* single Hf adatom at an A step (with a square microfacet) of Cu(111): r²SCAN+rVV10 (remark: the adatom is metastable, as it's lower once it enters or rearranges the surface) distance to the nearest Cu atom at the step's foot 2.52 angstrom, Bader charge at the step's foot 1.28 e, absolute Hirshfeld spin moment at the foot of the step 0.00 μB